Simulation summary

Fr₄Pd(PO₄)₂ (P1̄, No. 2)
functional: r2SCAN meta-GGA
Bader volume averaged over Fr sites: 41.4 Å3
Bader volume averaged over Pd sites: 21.7 Å3
Bader volume averaged over P sites: 3.0 Å3
Bader volume averaged over O sites: 17.8 Å3

Na₂HPO₃ (P2₁/c, No. 14)
functional: r2SCAN meta-GGA
Bader volume averaged over Na sites: 8.6 Å3
Bader volume averaged over H sites: 9.3 Å3
Bader volume averaged over P sites: 3.6 Å3
Bader volume averaged over O sites: 17.8 Å3

Pd₃Sn₂Sb (Cmcm, No. 63)
functional: r2SCAN meta-GGA
Bader volume averaged over Pd sites: 19.3 Å3
Bader volume averaged over Sn sites: 20.6 Å3
Bader volume averaged over Sb sites: 22.4 Å3

K2SbF5 (P21/c)
functional: r2SCAN meta-GGA
Bader volume averaged over K sites: 19.5 Å3
Bader volume averaged over Sb sites: 19.3 Å3
Bader volume averaged over F sites: 16.0 Å3

CoPt₆Zn₅ (Immm, No. 71)
functional: r2SCAN meta-GGA
Bader volume averaged over Co sites: 10.2 Å3
Bader volume averaged over Pt sites: 18.1 Å3
Bader volume averaged over Zn sites: 10.0 Å3

Mo2IrPt (Pmm2)
functional: r2SCAN meta-GGA
Bader volume averaged over Mo sites: 12.8 Å3
Bader volume averaged over Ir sites: 17.0 Å3
Bader volume averaged over Pt sites: 17.0 Å3

Li₂Cd₃Br₈ (C2/m, No. 12)
functional: r2SCAN+rVV10
Bader volume averaged over Li sites: 4.0 Å3
Bader volume averaged over Cd sites: 16.9 Å3
Bader volume averaged over Br sites: 37.0 Å3

Ti₂VSb (P4₂/mmc, No. 131)
functional: r2SCAN meta-GGA
Bader volume averaged over Ti sites: 13.0 Å3
Bader volume averaged over V sites: 14.7 Å3
Bader volume averaged over Sb sites: 27.1 Å3

La2Mg16Al (R3m)
functional: r2SCAN meta-GGA
Bader volume averaged over La sites: 30.5 Å3
Bader volume averaged over Mg sites: 14.5 Å3
Bader volume averaged over Al sites: 44.2 Å3

Li₂NpZr₂S₆ (C2/m, No. 12)
functional: r2SCAN meta-GGA
Bader volume averaged over Li sites: 3.8 Å3
Bader volume averaged over Np sites: 19.9 Å3
Bader volume averaged over Zr sites: 13.0 Å3
Bader volume averaged over S sites: 29.2 Å3

Sr2Au4Zn3Si (P-4m2)
functional: r2SCAN meta-GGA
Bader volume averaged over Sr sites: 18.8 Å3
Bader volume averaged over Au sites: 26.9 Å3
Bader volume averaged over Zn sites: 15.3 Å3
Bader volume averaged over Si sites: 17.7 Å3

CrMnFe (P-3m1)
functional: r2SCAN meta-GGA
Bader volume averaged over Cr sites: 12.4 Å3
Bader volume averaged over Mn sites: 12.5 Å3
Bader volume averaged over Fe sites: 12.9 Å3